Computed values

compound; space group; functional; remark; formation energy per atom [eV per atom]
tetragonal Sr3HfZrO7; I4mm; WC; doubtful: it includes the strain energy of another functional's geometry; -3.41